Ca1 Ni4 Sn2 (space group I4/mcm, tetragonal) | r2SCAN | DOS within ~0.4 eV of EF: 0.642 states/eV per atom
Ga1 In3 La3 (space group P-1, triclinic) | WC | DOS within ~0.4 eV of EF: 0.922 states/eV per atom
C1 Mo6 N3 Ti2 (space group C2, monoclinic) | PBEsol | DOS within ~0.4 eV of EF: 0.481 states/eV per atom
Cu6 Pt1 Rh1 (space group P4/mmm, tetragonal), Ni_Rh, 1/4 substitution | r2SCAN | DOS within ~0.4 eV of EF: 0.641 states/eV per atom
Al1 Fe4 Si3 (space group P4/mmm, tetragonal), V_Fe⁰, 32-atom supercell | r2SCAN | DOS within ~0.4 eV of EF: 0.454 states/eV per atom
Mo1 Pt4 (space group I4/mmm, tetragonal) | r2SCAN | DOS within ~0.4 eV of EF: 0.970 states/eV per atom
beta′-Mg9Si5, Sb_Mg (11-fold site), 1/18 substitution | r2SCAN | DOS within ~0.4 eV of EF: 0.131 states/eV per atom
Ag12 Au1 In3 (space group Im-3m, cubic) | SCAN+rVV10 | DOS within ~0.4 eV of EF: 0.267 states/eV per atom
C4 Hf1 W3 (space group P-1, triclinic) | HSE06 | DOS within ~0.4 eV of EF: 0.281 states/eV per atom
Li5 Tl2 (space group R-3m, rhombohedral), Ag_Tl, 1/8 substitution | PBEsol | DOS within ~0.4 eV of EF: 0.347 states/eV per atom
N4 Ru1 Ti1 Zr2 (space group P2_1/m, monoclinic), V_Zr⁰ (site 2 of 2), 32-atom supercell | r2SCAN+rVV10 | DOS within ~0.4 eV of EF: 0.246 states/eV per atom
Co1 Hf1 Si1 (space group Pnma, orthorhombic) | AM05 | DOS within ~0.4 eV of EF: 0.688 states/eV per atom
Hf5 N4 Ti2 Zr1 (space group P1, triclinic) | HSE06 | DOS within ~0.4 eV of EF: 0.340 states/eV per atom
Ti4AgC3 (space group P63/mmc), Au substituting for Ag, 25% Au | HSE12 | DOS within ~0.4 eV of EF: 0.253 states/eV per atom
S2 Sc4 Se1 (space group R-3m, rhombohedral), V_Sc⁰ (3-fold site), 28-atom supercell | HSE12s | DOS within ~0.4 eV of EF: 0.484 states/eV per atom
Ca1 La1 Rh2 (space group P4/mmm, tetragonal), La_Ca⁰, 32-atom supercell | r2SCAN+SOC | DOS within ~0.4 eV of EF: 0.429 states/eV per atom